Calculated properties

HISS run on Ca3ZnAl3Sn2 in P31m, no. 157, neutral V_Al, 27-atom cell finished: electronic density of states near the Fermi level (within about 0.4 eV) = 0.210 states/eV per atom
HSE06 run on Hf3Pd3Zn2 in P6_3/mcm, no. 193, Cu_Zn, 1 in 8 (remark: doubtful: the average over energy may be far from the value at the Fermi level itself, and can even change the other way) finished: electronic density of states near the Fermi level (within about 0.4 eV) = 0.522 states/eV per atom
r²SCAN run on V2W3N5 in P-6m2, Ti substituting for V, 1 in 8 (remark: doubtful: the cells may differ in a second way, such as a distortion that only some of them made, so their differences needn't come from the stated change) finished: electronic density of states near the Fermi level (within about 0.4 eV) = 0.338 states/eV per atom
HSE12s run on Ti3WAl2 in P4/mmm, no. 123, neutral He_i, 24-atom cell finished: electronic density of states near the Fermi level (within about 0.4 eV) = 0.464 states/eV per atom